Calculated properties

We ran PBEsol ΔSCF on r2SCAN+rVV10 geometries on a Ti atom (in C6H18N3Ti; bonded to 3 N, and to 2 O of the surface) of the adsorbed product of the step O-H* + Ti(NMe2)4 → O-Ti(NMe2)3* + HNMe2 on non-crystalline InGaZnO4 carrying 6.9 OH per nm² of surface (adsorbed at an areal density of 0.86/nm²) (remark: its lab check passed, but had no case like this; one small patch, and a learned potential made the glass; the surface is metastable, as it has a lower form; its calibration, in a metal, may not carry over; the product may have lower forms; less sure for a transition metal in a compound) and found that its Ti 2p3/2 core ionization energy (relative to the vacuum level of the surface with no adsorbate, calibrated using one experimental peak) is 460.70 eV.